Calculated properties

When V_O^× (site 1 of 3) in NiSiO3 (nickel metasilicate) in #15 (40-atom supercell) is calculated with HSE06 hybrid DFT (remark: doubtful: the run may have ended in a false, metastable or unconverged electronic or spin state), the largest displacement of a host atom is 0.459 angstrom.
We ran DFT (PBEsol) on a neutral As interstitial in BaSr8As6 in R-3 (30-atom cell) and found that its largest displacement of a host atom is 0.299 angstrom.
We ran r2SCAN meta-GGA on B_i^× in NiY2Si3 in #191 (24-atom supercell) and found that its largest displacement of a host atom is 0.210 angstrom.
We ran DFT (PBEsol) on O_i^× in GaNbF6 in #149 (24-atom supercell) and found that its largest displacement of a host atom is 2.803 angstrom.
When Se_i^× in PdRb2Se2 in #71 (35-atom supercell) is calculated with r2SCAN meta-GGA, the largest displacement of a host atom is 1.126 angstrom.
We ran r2SCAN meta-GGA on a neutral O interstitial in Mg5Zn2In in Fmmm (32-atom cell) and found that its largest displacement of a host atom is 0.204 angstrom.
We ran r2SCAN meta-GGA on H_i^× in ordered Hg0.2Zn0.8S in #82 (30-atom supercell) and found that its largest displacement of a host atom is 0.460 angstrom.
We ran r2SCAN meta-GGA on H_i^× in SnTiBa2O6 in #225 (40-atom supercell) and found that its largest displacement of a host atom is 0.186 angstrom.
We ran r2SCAN meta-GGA on C_i^× in ordered Hf0.5Ti1.5AlC in #156 (32-atom supercell) and found that its largest displacement of a host atom is 0.121 angstrom.
When Ta_i^× in MoNbTa2Se8 in #44 (24-atom supercell) is calculated with r²SCAN+rVV10 (remark: doubtful: the cells may differ in a second way, such as a distortion that only some of them made, so their differences needn't come from the stated change), the largest displacement of a host atom is 3.246 angstrom.
We ran r2SCAN meta-GGA on V_Cl^× (site 2 of 2) in orthorhombic cesium lead trichloride in #62 (40-atom supercell) and found that its largest displacement of a host atom is 0.326 angstrom.
When H_i^× in BiSnAg4 in #216 (24-atom supercell) is calculated with r2SCAN meta-GGA, the largest displacement of a host atom is 0.284 angstrom.